Task: estimate the DFT (PBEsol) result for an atom of cadmium dislodged from its site in a GaN lattice held at −2.5% strain.
Answer: Frenkel energy 10.6 eV and pair relaxation volume ΔV_rel 13.4 Å3

Q: What does DFT (PBEsol) give for an atom of indium dislodged from its site in a GaP lattice held at +2% strain?
A: The Frenkel energy is 5.73 eV and the pair relaxation volume ΔV_rel is 1.31 Å3.

Task: estimate the DFT (PBEsol) result for Tl knocked out of GaAs at −0.95% strain.
Answer: Frenkel energy 4.82 eV and pair relaxation volume ΔV_rel -5.28 Å3

Q: What does DFT (PBEsol) give for an atom of cadmium dislodged from its site in a GaSb lattice held at −2% strain?
A: The Frenkel energy is 2.41 eV.

Task: estimate the DFT (PBEsol) result for Cd knocked out of AlP at +1.5% strain.
Answer: Frenkel energy 4.74 eV

Q: What does DFT (PBEsol) give for Cd knocked out of AlAs at +0.5% strain?
A: The Frenkel energy is 3.84 eV and the pair relaxation volume ΔV_rel is -6.51 Å3.

Task: estimate the DFT (PBEsol) result for an atom of thallium dislodged from its site in an InSb lattice held at −2.5% strain.
Answer: Frenkel energy 1.82 eV

Q: What does DFT (PBEsol) give for an atom of mercury dislodged from its site in an AlAs lattice held at −2.5% strain?
A: The Frenkel energy is 4.00 eV.